DFT results

compound	system	method	remark	result
hydrogen-terminated 4H-SiC(0001) surface with one H bonded to each topmost Si	reaction Si-H* + Ru(dmbd)(CO)3 → Si-Ru(CO)3(dmbd·H)* (Ru(dmbd)(CO)3 = tricarbonyl(2,3-dimethylbutadiene)ruthenium), 0.98 nm² slab cell, gas phase at 10 Pa	transition-state theory on rev-vdW-DF2//r2SCAN+rVV10	this method missed its lab check on sticking probabilities; on the hexagonally stacked one of this polytype's two terraces; with estimated vibrations	common logarithm of the forward reaction rate coefficient (per second, from the adsorbed state) at 250 °C -7.5
amorphous WO3 with 4.1 OH per nm² (a model of tungsten's native oxide), carrying the product of O-H* + Ru(dmbd)(CO)3 → O-Ru(CO)3(dmbd·H)*	reaction Ru(CO)3(dmbd·H)* + H2 → Ru(CO)2(dmbd·H)(H2)* + CO, 1.46 nm² slab cell, gas phase at 10 Pa	transition-state theory on ωB97M-V//r2SCAN+rVV10	not checked against measurements; one patch of a glass that a learned potential made; with estimated vibrations	activation energy from the local Arrhenius slope for gaseous product desorption at 250 °C 0.21 eV; log10 of the desorption rate constant of the gaseous product in s⁻¹ at 250 °C 11.3
clean W(110)	reaction Hf(NMe2)4 → C8H23HfN4* + H* (by C-H scission; Hf(NMe2)4 = tetrakis(dimethylamido)hafnium) at a full inhibitor layer of acetone (bound by acetone → C3H5O* + ½ H2; 4.7 per nm²), less one molecule per cell,, 1.48 nm² slab cell, gas phase at 10 Pa	transition-state theory on r2SCAN+rVV10	not checked against measurements; with estimated vibrations	Arrhenius activation energy at 250 °C, relative to the adsorbed state 0.59 eV; log10 A (s⁻¹), reaction from the adsorbed state, 250 °C 8.5; common logarithm of the forward reaction rate coefficient (per second, from the adsorbed state) at 250 °C 2.8; decadic logarithm of the reverse reaction rate constant, k in s⁻¹, at 250 °C 6.6; base-10 logarithm of the reactive sticking coefficient, 250 °C -8.2
bare amorphous HfO2	reaction C4H9S* → C4H8 + S* + H* at a full inhibitor layer of butanethiol (bound by BuSH → C4H9S* + H*; 0.8 per nm²), 1.19 nm² cell	transition-state theory on HSE06-D3(BJ)//r2SCAN+rVV10	r2SCAN+rVV10 missed its lab check on layers' densities and losses; one patch of a glass that a learned potential made	Arrhenius activation energy of the forward reaction at 250 °C 2.53 eV; log10(kf/s⁻¹) at 250 °C -10.9; decadic logarithm of the reverse reaction rate constant, k in s⁻¹, at 250 °C -5.6; activation energy from the local Arrhenius slope for gaseous product desorption at 250 °C 0.58 eV; log10 of the desorption rate constant of the gaseous product in s⁻¹ at 250 °C 10.8
alpha-cristobalite SiO2(101) with 4.9 surface hydroxyls per nm² present as single silanols	reaction O-H* + Ru(PhEt)(Et-chd) → O-Ru(PhEt)(Et-chd·H)* (Ru(PhEt)(Et-chd) = (1-ethyl-1,4-cyclohexadiene)(ethylbenzene)ruthenium), 1.63 nm² slab cell, gas phase at 10 Pa	transition-state theory on optB88-vdW//r2SCAN+rVV10	r2SCAN+rVV10 missed its lab check on sticking probabilities; a lower path may exist; the product can fall back, so it assumes a further step that takes 1 s	common logarithm of the net per-site reaction rate in s⁻¹ at 150 °C, competition from other reactions ignored -7.9; common logarithm of the net per-site reaction rate in s⁻¹ at 250 °C, competition from other reactions ignored -9.4; common logarithm of the net per-site reaction rate in s⁻¹ at 350 °C, competition from other reactions ignored -10.4; common logarithm of the net per-site reaction rate in s⁻¹ at 450 °C, competition from other reactions ignored -11.1
bare Ru(0001)	reaction AlEt3 → AlEt2* + Et* (AlEt3 = triethylaluminium) at a full inhibitor layer of butanethiol (bound by BuSH → C4H9S* + ½ H2; 5.7 per nm²), 1.57 nm² cell, gas at 10 Pa	transition-state theory on optB88-vdW//r2SCAN+rVV10	not checked against measurements; from a constrained structure, not a true saddle; the inhibitors move aside, over an unknown barrier; with estimated vibrations	common logarithm of the forward reaction rate coefficient (per second, from the adsorbed state) at 250 °C -26.1
clean Cu(111)	reaction [C2H3O2]* + Hf(OiPr)4 → OiPr* + [C2H3O2]Hf(OiPr)3* (Hf(OiPr)4 = tetraisopropoxohafnium) at a full inhibitor layer of acetic acid (bound by AcOH → C2H3O2* + ½ H2; 6.7 per nm²), 1.48 nm² slab cell, gas phase at 10 Pa	transition-state theory on rev-vdW-DF2//r2SCAN+rVV10	not checked against measurements; a lower path may exist; a product has no bond to the surface, and might desorb; with estimated vibrations	common logarithm of the net per-site reaction rate in s⁻¹ at 150 °C, competition from other reactions ignored -32.1; common logarithm of the net per-site reaction rate in s⁻¹ at 250 °C, competition from other reactions ignored -26.8; common logarithm of the net per-site reaction rate in s⁻¹ at 350 °C, competition from other reactions ignored -23.1
amorphous MoO3 with 4.1 × 10¹⁴ OH/cm² (model of Mo native oxide)	(1-ethyl-1,4-cyclohexadiene)(ethylbenzene)ruthenium adsorbed, 1.46 nm² supercell	transition-state theory on optB88-vdW//r2SCAN+rVV10	not checked against measurements; one patch of a glass that a learned potential made	Arrhenius activation energy of molecular desorption at 250 °C 2.18 eV; log10[k_des,mol (s⁻¹)] at 150 °C -7.1; log10[k_des,mol (s⁻¹)] at 250 °C -2.1; log10[k_des,mol (s⁻¹)] at 350 °C 1.3; log10[k_des,mol (s⁻¹)] at 450 °C 3.7
bare cubic-phase TaN(100) with a distortion	full inhibitor layer of trimethoxy(propyl)silane (bound by Si(nPr)(OMe)3 → SiC6H15O3* + ½ H2), 1.3 molecules per nm² in a 1.54 nm² surface cell	RPBE//r2SCAN+rVV10	r2SCAN+rVV10 missed its lab check on layers' densities and losses; its electronic state is in doubt	mean ΔEr per molecule 0.37 eV
bare TiN(100)	reaction [C6H6N]* + AlHMe2 → Me* + [C6H6N]AlHMe* (AlHMe2 = hydridodimethylaluminium) at a full inhibitor layer of aniline (bound by aniline → C6H6N* + ½ H2; 4.5 per nm²), less one molecule per cell,, 1.78 nm² cell	rev-vdW-DF2//r2SCAN+rVV10	not checked against measurements; in the adsorbed product the ligand only bridges to the surface	final-state energy with products adsorbed, relative to reactants at infinite separation -1.16 eV
a-Al2O3 with an OH site density of 7.2 sites/nm²	reaction MoCl5 → MoCl4* + Cl* at a full inhibitor layer of pinacolborane (bound by HBpin + H* → BC6H12O2* + H2; 2.7 per nm²), less one molecule per cell,, 1.11 nm² slab cell, gas phase at 10 Pa	transition-state theory on HSE06-D3(BJ)//r2SCAN+rVV10	not checked against measurements; from a constrained structure, not a true saddle; one patch of a glass that a learned potential made; the product can fall back, so it assumes a further step that takes 1 s; the slab has a lower form; with estimated vibrations	common logarithm of the net per-site reaction rate in s⁻¹ at 250 °C, competition from other reactions ignored -7.3; common logarithm of the net per-site reaction rate in s⁻¹ at 400 °C, competition from other reactions ignored -8.8; common logarithm of the net per-site reaction rate in s⁻¹ at 550 °C, competition from other reactions ignored -9.7
hydroxylated monoclinic ZrO2(-111), with 4.5 bridging OH per nm², carrying the product of Mo(PhEt)2 → Mo(PhEt)* + PhEt	reaction Mo(PhEt)* + H2 → Mo(H2)* + PhEt (with the co-reactant's H-H bond parted), 1.33 nm² supercell	rev-vdW-DF2//r2SCAN+rVV10	not checked against measurements; a lower path may exist; a spin crossing wasn't calculated; the precursor's own reaction is doubtful; the products lie above the transition state; the saddle covers only an earlier part of the step	transition-state level, with the zero of energy at the separated reactants 0.06 eV
bare Co(0001)	MoCl5 adsorbed on a full inhibitor layer of trimethoxy(propyl)silane (bound by Si(nPr)(OMe)3 → SiC6H15O3* + ½ H2; 1.4 per nm²), less one molecule per cell,, 1.47 nm² cell	transition-state theory on optB88-vdW//r2SCAN+rVV10	not checked against measurements; its electronic state is in doubt; with estimated vibrations	Arrhenius activation energy of molecular desorption at 400 °C 4.14 eV; log10[k_des,mol (s⁻¹)] at 250 °C -22.0; log10[k_des,mol (s⁻¹)] at 400 °C -13.0; log10[k_des,mol (s⁻¹)] at 550 °C -7.4
clean Mo(110)	reaction [C4H11O3Si]H* + MoCl5 → [C4H11O3Si]MoCl4* + HCl at a full inhibitor layer of butyltrihydroxysilane (bound by Si(nBu)(OH)3 → SiC4H11O3* + ½ H2; 5.2 per nm²), 1.54 nm² supercell	r2SCAN+rVV10	not checked against measurements; a product has no bond to the surface, and might desorb; the reference layer relaxed to a lower form	E(separated products) − E(separated reactants) -0.54 eV
clean Ta(110)	MoCl5 adsorbed on a full inhibitor layer of aniline (bound by aniline → C6H6N* + ½ H2; 2.4 per nm²), 1.23 nm² supercell	transition-state theory on rev-vdW-DF2//r2SCAN+rVV10	not checked against measurements; the adsorbed precursor is ionized, so this holds only at about one per cell; with estimated vibrations	Arrhenius activation energy of molecular desorption at 400 °C 1.87 eV; log10[k_des,mol (s⁻¹)] at 250 °C -1.2; log10[k_des,mol (s⁻¹)] at 400 °C 2.9; log10[k_des,mol (s⁻¹)] at 550 °C 5.4
H-terminated Si(110) (one H per top-layer Si atom)	Ge2H6 adsorbed, 1.25 nm² supercell	r2SCAN+rVV10	not checked against measurements	energy of molecular adsorption, with negative values meaning bound -0.24 eV